DFT results

Q: What does derived from perturbation theory for the dielectric response (r2SCAN) give for NaZn2InTe4 (I-42m)?
A: The highest principal index of refraction is 2.70 and the ⟨Z*⟩(In) is 2.69 e.